Calculated properties

Q: What does r2SCAN+U give for orthorhombic CdCoO8Pu2 in Cmmm?
A: The nearest neighbours (Pu–O) is 1.90 Å, the nearest neighbours (Co–O) is 2.03 Å and the nearest neighbours (Cd–O) is 2.13 Å.